DFT-HSE06 predicts that Na₂LaSbTe₂S₂ in P2/m (remark: doubtful: the cell and its end members may not have kept one structure) has an energy of mixing from Na2LaSbTe4 and Na2LaSbS4 in the P2/m structure of 20.05 meV/atom.